{"compound": "Al–Cl bond cleavage in adsorbed AlCl on Ru(0001), leaving Al* and Cl*", "method": "optB88-vdW//rev-vdW-DF2", "remark": "the same calculation in rev-vdW-DF2 missed its lab check", "forward activation barrier from the adsorbed reactant [eV]": 0.61, "E_TS relative to the gas-phase reactant [eV]": -2.39}
{"compound": "the reaction SiI3OCH(CH3)2* → SiI2OCH(CH3)2* + I* on Si-terminated C54-TiSi2(111)", "method": "rev-vdW-DF2", "remark": "this method missed its lab check", "forward activation barrier from the adsorbed reactant [eV]": 0.23, "E_TS relative to the gas-phase reactant [eV]": -0.61}
{"compound": "the reaction MoO2(NH2)Cl2* → MoO2Cl2* + NH2* on Mo/N-terminated β-Mo2N(001)", "method": "optB88-vdW//rev-vdW-DF2", "remark": "the same calculation in rev-vdW-DF2 missed its lab check", "forward activation barrier from the adsorbed reactant [eV]": 0.51}
{"compound": "the reaction cyclo[CH2CH2CH2CH2CH2CH]* → cyclo[CH2CH2CH2CH2CHCH]* + H* on Mo(321)", "method": "optB88-vdW//rev-vdW-DF2", "remark": "the same calculation in rev-vdW-DF2 missed its lab check", "forward activation barrier from the adsorbed reactant [eV]": 0.20}
{"compound": "reaction acac* → CH3CCHC(CH3)O* + O* on Al/Sc-terminated Al3Sc(111)", "system": "acac: acetylacetonate", "method": "rev-vdW-DF2", "remark": "this method missed its lab check", "forward activation barrier from the adsorbed reactant [eV]": 0.28}
{"compound": "ligand dissociation (Al(CH3CH(CH2)CH3)3Cl* → Al(CH3CH(CH2)CH3)2Cl* + CH3CH(CH2)CH3*) on the Al termination of RuAl(100)", "method": "r2SCAN+rVV10//rev-vdW-DF2", "remark": "the same calculation in rev-vdW-DF2 missed its lab check; only an estimate, as no saddle converged", "forward activation barrier from the adsorbed reactant [eV]": 0.91}
{"compound": "reaction Al(hfac)(CH3)* → Al(hfac)* + CH3* on Rh(111)", "system": "hfac: hexafluoroacetylacetonate", "method": "rev-vdW-DF2", "remark": "this method missed its lab check", "forward activation barrier from the adsorbed reactant [eV]": 0.69}
{"compound": "SiO* → O* + Si* on Al/Co-terminated CoAl(110)", "method": "r2SCAN+rVV10//rev-vdW-DF2", "remark": "the same calculation in rev-vdW-DF2 missed its lab check; the slab's lower magnetic state isn't used", "forward activation barrier from the adsorbed reactant [eV]": 0.37, "E_TS relative to the gas-phase reactant [eV]": -2.86}
{"compound": "the reaction cyclo[CH(O)CHCHCHCH]* → (Cp)* + O* on Ir(211)", "method": "rev-vdW-DF2", "remark": "this method missed its lab check", "forward activation barrier from the adsorbed reactant [eV]": 1.15}
{"compound": "reaction CH3C(CH2)CH2* → tmm* + H* on Ru/Si-terminated CsCl-type RuSi(110)", "system": "tmm: trimethylenemethane", "method": "RPBE//rev-vdW-DF2", "forward activation barrier from the adsorbed reactant [eV]": 1.21}
{"compound": "surface reaction CH3NCHCH_ads → CH3NCHC_ads + H_ads on CoSi(100), Co/Si termination", "method": "RPBE//rev-vdW-DF2", "remark": "the barrier may be too low, as DFT didn't follow the whole path", "forward activation barrier from the adsorbed reactant [eV]": 0.79}
{"compound": "CH3NH2(a) → CH3NH(a) + H(a) on the Cu(111) facet", "method": "r2SCAN+rVV10//rev-vdW-DF2", "remark": "the same calculation in rev-vdW-DF2 missed its lab check", "forward activation barrier from the adsorbed reactant [eV]": 1.59, "E_TS relative to the gas-phase reactant [eV]": 0.58}
{"compound": "surface reaction CH3NH2_ads → CH2NH2_ads + H_ads on RhAl(110), Al/Rh termination", "method": "RPBE//rev-vdW-DF2", "forward activation barrier from the adsorbed reactant [eV]": 1.15, "E_TS relative to the gas-phase reactant [eV]": 0.67}
{"compound": "SiF3I* → SiF2I* + F* step on the Si-terminated RhSi(011) slab (MnP prototype, axes b < a < c)", "method": "r2SCAN+rVV10//rev-vdW-DF2", "remark": "the same calculation in rev-vdW-DF2 missed its lab check; further bonds break past the saddle", "forward activation barrier from the adsorbed reactant [eV]": 0.67, "E_TS relative to the gas-phase reactant [eV]": 0.16}
{"compound": "the reaction NH2* → NH* + H* on Al-terminated Al3Ti(110)", "method": "optB88-vdW//rev-vdW-DF2", "remark": "the same calculation in rev-vdW-DF2 missed its lab check", "forward activation barrier from the adsorbed reactant [eV]": 0.89}
{"compound": "the reaction AlH2Cl* → AlHCl* + H* on Al-terminated Al3Ta(110)", "method": "RPBE//rev-vdW-DF2", "remark": "the top lies below the separated reactants or products", "forward activation barrier from the adsorbed reactant [eV]": 0.60, "E_TS relative to the gas-phase reactant [eV]": -1.03}
{"compound": "the reaction CCN* → CN* + C* on Al/Ni-terminated NiAl(110)", "method": "rev-vdW-DF2", "remark": "this method missed its lab check", "forward activation barrier from the adsorbed reactant [eV]": 1.34}
{"compound": "reaction H2* → 2 H* on Al-terminated θ-CuAl2(001)", "method": "rev-vdW-DF2", "remark": "this method missed its lab check", "forward activation barrier from the adsorbed reactant [eV]": 0.63, "E_TS relative to the gas-phase reactant [eV]": 0.58}
{"compound": "the reaction SiH3SiH2* → SiH3* + SiH2* on Si-terminated TiSi(210) (axes b < c < a)", "method": "optB88-vdW//rev-vdW-DF2", "remark": "the same calculation in rev-vdW-DF2 missed its lab check", "forward activation barrier from the adsorbed reactant [eV]": 0.84}
{"compound": "decomposition of the BO adsorbate to B and O adatoms on silicon-terminated tetragonal MoSi2(112)", "method": "r2SCAN+rVV10//rev-vdW-DF2", "remark": "the same calculation in rev-vdW-DF2 missed its lab check; a lower path, on which other bonds change too, may exist", "forward activation barrier from the adsorbed reactant [eV]": 1.80}